DFT results

formula & case & method & remark & bond length F-Hf (to the surface) [Å] & height above the adsorbate-free surface's top heavy atom [Å] \\
\hline
hydroxylated m-HfO$_{2}$(-111) with terminal and bridging OH coverages of 2.3 and 2.3 nm⁻² & F atom (bonded to Hf of the surface) of reacted CF2 (split into CHF (with H from the slab, on O) and F (on Hf)), at a coverage of 0.76/nm² & r2SCAN+rVV10 & other products may be lower & 1.99 & 0.4 \\